Crystal, Symmetry, Functional, Result
rhombohedral GaAl2B2N5, "R3m, rhombohedral", PBEsol, elastic constant C13 96.66 GPa; elastic constant C33 617.0 GPa; elastic constant C44 108.4 GPa; Poisson's ratio (Hill average) 0.288; Vickers hardness (empirical estimate) 17.66 GPa; longitudinal speed of sound in a polycrystal 9.828 km/s
tetragonal Cs2GaF5, "P4/mmm, tetragonal", HISS, elastic constant C13 16.13 GPa; elastic constant C33 79.72 GPa; elastic constant C44 13.59 GPa; Poisson's ratio (Hill average) 0.265; longitudinal speed of sound in a polycrystal 3.238 km/s; transverse speed of sound in a polycrystal 1.830 km/s
SrPtWO6, P312, LDA, elastic constant C13 79.15 GPa; elastic constant C33 104.5 GPa; elastic constant C44 44.64 GPa; Poisson's ratio (Hill average) 0.337; longitudinal speed of sound in a polycrystal 4.613 km/s; transverse speed of sound in a polycrystal 2.287 km/s
trigonal FrLi3S2, "P-3m1, trigonal", PBEsol, elastic constant C13 6.31 GPa; elastic constant C33 8.38 GPa; elastic constant C44 5.77 GPa; Poisson's ratio (Hill average) 0.289; longitudinal speed of sound in a polycrystal 2.285 km/s; transverse speed of sound in a polycrystal 1.245 km/s
trigonal SrInGa, "P3m1, trigonal", PBEsol, elastic constant C13 32.15 GPa; elastic constant C33 20.55 GPa; elastic constant C44 29.90 GPa; Poisson's ratio (Hill average) 0.241; longitudinal speed of sound in a polycrystal 3.008 km/s; transverse speed of sound in a polycrystal 1.758 km/s
BaMgTl2Cl6, R-3, HSE06, elastic constant C13 13.85 GPa; elastic constant C33 25.80 GPa; elastic constant C44 8.77 GPa; Poisson's ratio (Hill average) 0.334; longitudinal speed of sound in a polycrystal 2.737 km/s; transverse speed of sound in a polycrystal 1.365 km/s
tetragonal ordered Na0.5K1.5S, "P-4m2, tetragonal", PBEsol, elastic constant C13 13.32 GPa; elastic constant C33 39.54 GPa; elastic constant C44 5.99 GPa; Poisson's ratio (Hill average) 0.327; longitudinal speed of sound in a polycrystal 4.254 km/s; transverse speed of sound in a polycrystal 2.157 km/s
trigonal AlB2P2Sb, "P3m1, trigonal", BEEF-vdW, elastic constant C13 40.49 GPa; elastic constant C33 248.9 GPa; elastic constant C44 66.81 GPa; Poisson's ratio (Hill average) 0.201; Vickers hardness (empirical estimate) 11.30 GPa; longitudinal speed of sound in a polycrystal 7.285 km/s
tetragonal In2GaAlSb4, "P-4m2, tetragonal", r2SCAN, elastic constant C13 36.63 GPa; elastic constant C33 73.55 GPa; elastic constant C44 34.65 GPa; Poisson's ratio (Hill average) 0.266; Vickers hardness (empirical estimate) 4.098 GPa; longitudinal speed of sound in a polycrystal 4.023 km/s
tetragonal VPd, "P4/mmm, tetragonal", PBEsol, elastic constant C13 154.8 GPa; elastic constant C33 358.1 GPa; elastic constant C44 135.9 GPa; Drude plasma energy (mean over directions) 5.641 eV; Drude plasma energy (in the basal plane) 5.659 eV; Drude plasma energy (along c) 5.604 eV
trigonal Pb2CdSe2Te, "P-3m1, trigonal", PBEsol, elastic constant C13 43.99 GPa; elastic constant C33 76.56 GPa; elastic constant C44 29.03 GPa; Poisson's ratio (Hill average) 0.328; longitudinal speed of sound in a polycrystal 3.220 km/s; transverse speed of sound in a polycrystal 1.631 km/s
Sr3STe2, P-3m1, LDA, elastic constant C13 32.15 GPa; elastic constant C33 69.07 GPa; elastic constant C44 37.92 GPa; Poisson's ratio (Hill average) 0.247; longitudinal speed of sound in a polycrystal 4.080 km/s; transverse speed of sound in a polycrystal 2.366 km/s
rhombohedral Sc2SnP, "R-3m, rhombohedral", HISS, elastic constant C13 59.54 GPa; elastic constant C33 157.7 GPa; elastic constant C44 51.92 GPa; Poisson's ratio (Hill average) 0.270; longitudinal speed of sound in a polycrystal 5.636 km/s; transverse speed of sound in a polycrystal 3.165 km/s
LaAgCdP2, P3m1, PBEsol, elastic constant C13 51.93 GPa; elastic constant C33 130.0 GPa; elastic constant C44 28.27 GPa; Poisson's ratio (Hill average) 0.296; longitudinal speed of sound in a polycrystal 4.560 km/s; transverse speed of sound in a polycrystal 2.453 km/s
hexagonal SrPdTe, "P-6m2, hexagonal", PBEsol, elastic constant C13 26.69 GPa; elastic constant C33 76.50 GPa; elastic constant C44 23.79 GPa; Drude plasma energy (mean over directions) 1.723 eV; Drude plasma energy (in the basal plane) 1.860 eV; Drude plasma energy (along c) 1.408 eV
rhombohedral Mg3AlGaS6, "R3m, rhombohedral", PBEsol, elastic constant C13 60.39 GPa; elastic constant C33 84.95 GPa; elastic constant C44 16.77 GPa; Poisson's ratio (Hill average) 0.397; longitudinal speed of sound in a polycrystal 5.740 km/s; transverse speed of sound in a polycrystal 2.369 km/s
Li2PbSe2, P-3m1, PBEsol, elastic constant C13 29.53 GPa; elastic constant C33 74.84 GPa; elastic constant C44 29.32 GPa; Poisson's ratio (Hill average) 0.261; longitudinal speed of sound in a polycrystal 3.641 km/s; transverse speed of sound in a polycrystal 2.070 km/s
tetragonal ordered Sr0.25Ca0.75S, "P4/mmm, tetragonal", PBEsol, elastic constant C13 21.56 GPa; elastic constant C33 134.5 GPa; elastic constant C44 31.00 GPa; Poisson's ratio (Hill average) 0.227; longitudinal speed of sound in a polycrystal 6.136 km/s; transverse speed of sound in a polycrystal 3.647 km/s
HfVS2Te2, P-3m1, rVV10, elastic constant C13 22.35 GPa; elastic constant C33 60.70 GPa; elastic constant C44 18.21 GPa; largest spin moment on one atom 1.399 μB; Poisson's ratio (Hill average) 0.350
tetragonal Co4Pt5, "I4/mmm, tetragonal", PBEsol, elastic constant C13 219.5 GPa; elastic constant C33 329.1 GPa; elastic constant C44 153.3 GPa; largest spin moment on one atom 1.889 μB; Poisson's ratio (Hill average) 0.316; longitudinal speed of sound in a polycrystal 4.817 km/s
tetragonal CdHgZn2Te4, "I-4, tetragonal", LDA, elastic constant C13 41.87 GPa; elastic constant C33 66.01 GPa; elastic constant C44 27.38 GPa; Poisson's ratio (Hill average) 0.324; longitudinal speed of sound in a polycrystal 3.436 km/s; transverse speed of sound in a polycrystal 1.753 km/s
rhombohedral Na4BaAs2, "R-3m, rhombohedral", PBEsol, elastic constant C13 13.44 GPa; elastic constant C33 44.38 GPa; elastic constant C44 15.41 GPa; Poisson's ratio (Hill average) 0.240; longitudinal speed of sound in a polycrystal 3.901 km/s; transverse speed of sound in a polycrystal 2.282 km/s
rhombohedral KAlS2, "R-3m, rhombohedral", WC, elastic constant C13 27.32 GPa; elastic constant C33 111.5 GPa; elastic constant C44 32.46 GPa; Poisson's ratio (Hill average) 0.245; longitudinal speed of sound in a polycrystal 6.301 km/s; transverse speed of sound in a polycrystal 3.662 km/s
tetragonal ordered Cs0.5Rb0.5Au, "P4/mmm, tetragonal", PBEsol, elastic constant C13 12.62 GPa; elastic constant C33 21.26 GPa; elastic constant C44 11.17 GPa; Poisson's ratio (Hill average) 0.279; longitudinal speed of sound in a polycrystal 1.895 km/s; transverse speed of sound in a polycrystal 1.050 km/s
RbKCa2P2, P4mm, PBEsol, elastic constant C13 18.39 GPa; elastic constant C33 41.65 GPa; elastic constant C44 5.69 GPa; Poisson's ratio (Hill average) 0.306; longitudinal speed of sound in a polycrystal 4.152 km/s; transverse speed of sound in a polycrystal 2.196 km/s
hexagonal ordered Ba0.5Ca0.5O, "P63/mmc, hexagonal", N12, elastic constant C13 47.05 GPa; elastic constant C33 190.8 GPa; elastic constant C44 43.65 GPa; Poisson's ratio (Hill average) 0.276; longitudinal speed of sound in a polycrystal 5.399 km/s; transverse speed of sound in a polycrystal 3.003 km/s
trigonal BaTiWO6, "P312, trigonal", PBEsol, elastic constant C13 53.53 GPa; elastic constant C33 100.7 GPa; elastic constant C44 30.83 GPa; Poisson's ratio (Hill average) 0.333; longitudinal speed of sound in a polycrystal 4.966 km/s; transverse speed of sound in a polycrystal 2.485 km/s
tetragonal K2SeI4, "I4/mmm, tetragonal", PBEsol, elastic constant C13 3.97 GPa; elastic constant C33 15.38 GPa; elastic constant C44 3.98 GPa; Poisson's ratio (Hill average) 0.272; longitudinal speed of sound in a polycrystal 2.105 km/s; transverse speed of sound in a polycrystal 1.178 km/s
hexagonal KAuI2, "P63/mmc, hexagonal", HISS+SOC, elastic constant C13 7.14 GPa; elastic constant C33 19.11 GPa; elastic constant C44 0.69 GPa; Poisson's ratio (Hill average) 0.414; longitudinal speed of sound in a polycrystal 1.545 km/s; transverse speed of sound in a polycrystal 0.592 km/s
rhombohedral BaSrZnGe, "R3m, rhombohedral", PBEsol, elastic constant C13 7.06 GPa; elastic constant C33 37.38 GPa; elastic constant C44 5.82 GPa; Poisson's ratio (Hill average) 0.255; longitudinal speed of sound in a polycrystal 3.155 km/s; transverse speed of sound in a polycrystal 1.809 km/s
Sc3Bi2AgSe8, R3m, PBEsol, elastic constant C13 46.79 GPa; elastic constant C33 88.85 GPa; elastic constant C44 7.58 GPa; Poisson's ratio (Hill average) 0.401; longitudinal speed of sound in a polycrystal 3.530 km/s; transverse speed of sound in a polycrystal 1.435 km/s
rhombohedral NaBe4P3, "R-3m, rhombohedral", PBEsol, elastic constant C13 20.77 GPa; elastic constant C33 117.8 GPa; elastic constant C44 35.49 GPa; Poisson's ratio (Hill average) 0.207; longitudinal speed of sound in a polycrystal 7.890 km/s; transverse speed of sound in a polycrystal 4.795 km/s